HSE06 hybrid DFT predicts that a F substitutional on N next to a Si substitutional on Ga in wurtzite GaN has a metastable transition level above valence band (+3/+2) of 2.23 eV, a metastable transition level below conduction band (+3/+2) of 0.96 eV, a metastable transition level above valence band (+2/+1) of 1.89 eV and a metastable transition level below conduction band (+2/+1) of 1.31 eV.